{"formula": "m-hafnium oxide", "case": "Si_Hf-V_O pair, O site in a shell of 3 Hf, mean radius 2.08 Å, charge states -2 and -3 with net moments of 0 μB and 1 μB respectively, the -2 state being metastable", "xc": "HISS", "remark": "it has rearranged away from the named sites; one charge is never the lowest (negative U); from an extrapolated curve; such barriers missed their lab check, and real ones can be far lower", "activation barrier for capture of an electron at charge -2, Marcus model [eV]": 0.05}
{"formula": "HZO", "sg": "Pc", "case": "Sc_Hf-V_O pair, 2Hf+1Zr-coordinated O site (mean 2.11 Å), net spin polarization 0 μB in the +1 charge state and 1 μB in the 0 charge state", "xc": "HSE06 hybrid DFT", "remark": "such barriers missed their lab check, and real ones can be far lower", "activation barrier for capture of an electron at charge +1, Marcus model [eV]": 0.04}
{"formula": "zinc-blende gallium arsenide", "case": "Be_Ga-V_As pair, net spin moment of 1 μB for the +1 charge state and 0 μB for the 0, metastable (not ground-state) structure at +1 and 0", "xc": "HSE06 hybrid DFT", "remark": "one charge is never the lowest (negative U); one vibration describes it poorly; from an extrapolated curve; such barriers missed their lab check, and real ones can be far lower", "Marcus barrier for hole capture in charge state 0 [eV]": 0.14}
{"formula": "diamond cubic silicon", "sg": "Fd-3m", "case": "N_Si-Pt_Si pair, overall spin moment 0 μB when the defect charge is +1, 1 μB when it is 0", "xc": "r2SCAN meta-GGA", "remark": "one charge is never the lowest (negative U); such barriers missed their lab check, and real ones can be far lower", "Marcus barrier for hole capture in charge state 0 [eV]": 0.19}
{"formula": "zinc-blende SiGe", "case": "P_Si-V_Ge pair, chemically ordered alloy, total spin moment of 1 μ_B in the 0 charge state and 0 μ_B in the -1 charge state", "xc": "DD-r2SCAN", "remark": "the same atoms are lower as another defect; a lower electronic state was found; such barriers missed their lab check, and real ones can be far lower", "Marcus barrier for hole capture in charge state -1 [eV]": 0.01}
{"formula": "rutile titanium dioxide", "sg": "P4_2/mnm", "case": "Tc_Ti, overall spin moment 1 μB when the defect charge is +2, 2 μB when it is +1", "xc": "r2SCAN meta-GGA", "remark": "depends on the cell's size; the host also self-traps holes; such barriers missed their lab check, and real ones can be far lower", "Marcus barrier for hole capture in charge state +1 [eV]": 0.01}
{"formula": "hexagonal La2O3", "sg": "P-3m1", "case": "Sn on La's site, net spin 1 μB at charge 0 and 0 μB at charge -1", "xc": "r2SCAN meta-GGA", "remark": "one charge is never the lowest (negative U); the host also self-traps holes; such barriers missed their lab check, and real ones can be far lower", "Marcus barrier for hole capture in charge state -1 [eV]": 0.17}
{"formula": "hafnium silicate", "sg": "I4_1/amd", "case": "La_Hf, overall spin moment 1 μB when the defect charge is 0, 0 μB when it is -1", "xc": "HISS", "remark": "the carrier changes its orbital on the way; such barriers missed their lab check, and real ones can be far lower", "Marcus barrier for hole capture in charge state -1 [eV]": 0.04}
{"formula": "C", "sg": "Fd-3m", "case": "vacancy of C next to interstitial H, net spin 2 μB at charge -1 and 1 μB at charge -2", "xc": "HSE06 hybrid DFT", "remark": "such barriers missed their lab check, and real ones can be far lower", "activation barrier for capture of an electron at charge -1, Marcus model [eV]": 0.88}
{"formula": "beta-silicon nitride", "case": "Al_Si-C_Si pair, overall spin moment 0 μB when the defect charge is -1, 1 μB when it is -2", "xc": "HISS", "remark": "the pair isn't bound at some charges; from an extrapolated curve; such barriers missed their lab check, and real ones can be far lower", "activation barrier for capture of an electron at charge -1, Marcus model [eV]": 0.01, "Marcus barrier for hole capture in charge state -2 [eV]": 1.09}
{"formula": "cubic yttrium oxide", "case": "Sn_Y, Y site in a shell of 6 O, mean radius 2.28 Å, charge states -1 and -2 with net moments of 0 μB and 1 μB respectively", "xc": "HSE06 hybrid DFT", "remark": "one charge is never the lowest (negative U); from an extrapolated curve; such barriers missed their lab check, and real ones can be far lower", "activation barrier for capture of an electron at charge -1, Marcus model [eV]": 0.20}
{"formula": "sapphire (alumina)", "case": "F_O-H_i pair, spin magnetic moments of 0 and 1 μB in charge states +2 and +1, respectively, metastable in charge state +2", "xc": "DD-r2SCAN", "remark": "one charge is never the lowest (negative U); the pair isn't bound at some charges; other motions may carry the capture; one vibration describes it poorly; from an extrapolated curve; such barriers missed their lab check, and real ones can be far lower", "Marcus barrier for hole capture in charge state +1 [eV]": 0.22}
{"formula": "2H-aluminum nitride", "case": "Sb_N, overall spin moment 1 μB when the defect charge is +1, 0 μB when it is 0", "xc": "r2SCAN meta-GGA", "remark": "the carrier changes its orbital on the way; such barriers missed their lab check, and real ones can be far lower", "Marcus barrier for hole capture in charge state 0 [eV]": 0.24}
{"formula": "3C-silicon carbide", "sg": "F-43m", "case": "V_C, overall spin moment 0 μB when the defect charge is +2, 1 μB when it is +1", "xc": "HISS", "remark": "the carrier changes its orbital on the way; such barriers missed their lab check, and real ones can be far lower", "activation barrier for capture of an electron at charge +2, Marcus model [eV]": 0.00, "classical barrier for hole capture at charge state +1 (configuration-coordinate diagram) [eV]": 0.73, "Marcus barrier for hole capture in charge state +1 [eV]": 0.92}
{"formula": "3C-gallium phosphide", "case": "Co_Ga, overall spin moment 2 μB when the defect charge is 0, 3 μB when it is -1", "xc": "DD-r2SCAN", "remark": "depends on the cell's size; such barriers missed their lab check, and real ones can be far lower", "Marcus barrier for hole capture in charge state -1 [eV]": 0.17}
{"formula": "boron nitride", "sg": "F-43m", "case": "V_N, overall spin moment 0 μB when the defect charge is +1, 1 μB when it is 0", "xc": "DD-r2SCAN", "remark": "such barriers missed their lab check, and real ones can be far lower", "activation barrier for capture of an electron at charge +1, Marcus model [eV]": 0.14}